According to ωB97X-D3(BJ), the product complex for the gas-phase ligand-exchange reaction WO2Cl2 + Al(CH3)3 → WO2(CH3)Cl + Al(CH3)2Cl (spin multiplicity 1) has an entropy difference ΔS vs. free reactants (298 K, 1 bar) of -177.0 J/(mol K), a length of the additional O-Al bond between the two reactants of 1.84 Å, a Mayer bond order of the additional O–Al bond between the two reactants of 0.69 and a Hirshfeld group charge Q of the atoms originating from the first reactant of -0.07 e. According to B2GP-PLYP-D3(BJ)//ωB97X-D3(BJ), the gas-phase dissociation Hthd → (CH3)3CC(O)CHC(OH)C(CH2)(CH3)2 + H (parent molecule: 2,2,6,6-tetramethyl-3,5-heptanedione (enol)) (remark: not checked against measurements) has a BDE at 0 K of 4.25 eV. According to DFT-r2SCAN, the deformation-type (intrinsic) stacking fault on (111) in a random fcc Al0.917Ga0.083 alloy (neglecting segregation) (remark: rough) has a fault-normal dilatation of 0.06 Å. According to HSE06 on r²SCAN geometries, an O atom (bonded to 1 In, 1 Ga and 1 Zn; 2.78 Å from the defect) at an O vacancy holding two H (charge 0; as two H on metals; the missing O was bonded to 2 Ga and 1 Zn; nearest metals Ga at 1.9 Å, Ga at 2.0 Å, Zn at 2.2 Å, Ga at 3.1 Å and Ga at 3.2 Å) in In-Ga-Zn oxide (amorphous, 1:3:2 metal atomic ratio) (remark: such values missed their lab check; a learned potential made the glass) has a C_Q (e²qQ/h) of ¹⁷O of 4.90 MHz. According to transition-state theory on r²SCAN+rVV10, the reaction O-[C3H9Si]* + Hf(NO3)4 → O-Hf(NO3)3* + [C3H9Si]NO3 at a full inhibitor layer of (dimethylamino)trimethylsilane (bound by SiMe3(NMe2) + H* → SiC3H9* + C2H7N; 2.8 per nm²) on a-SiO2 with a surface OH coverage of 4.1 per nm² (A = 1.45 nm², P = 10 Pa) (remark: not checked against measurements; one patch of a glass that a learned potential made; the slab has a lower form; with estimated vibrations) has a log10(net TOF / s⁻¹) at 150 °C, without competing reactions of -17.1, a log10(net TOF / s⁻¹) at 250 °C, without competing reactions of -14.3 and a log10(net TOF / s⁻¹) at 350 °C, without competing reactions of -12.4. According to DFT-HSE06, Rb3Cu8Se6 [C2/m] (relaxed using the r2SCAN functional, b the shortest axis and a the longest) has an average Fermi velocity of 3.33 ×10⁵ m/s. At the DLPNO-CCSD(T)/CBS//B3LYP-D4 plus ωB97M-V/SMD solvation level, Si cluster model Si(SiH3)F2-H undergoing Si-H oxidation by H2O2 in water (explicit solvation by 3 extra waters, 1 molar etchant, oxidation in more than one elementary step) (remark: this method missed its lab check; the change with temperature is unreliable) shows a log₁₀(k_TST/s⁻¹) per bond (80 °C, [etchant] = 1 M) of -2.7. According to DFT-HSE06, N-vacancy defect near the interface between Si3N4 and Si(111) (layer: amorphous Si3N4, distance from interface 2: 5.1 Å, bonded atoms: 3 Si) (remark: one site in one model) has a M_tot (spin) for charge state 0 of 1 Bohr magnetons, a minimum Si–Si distance across the vacancy (q = 0) of 2.54 Å and a Hirshfeld spin moment of the Si atom carrying the most spin, charge state 0 of 0.40 Bohr magnetons.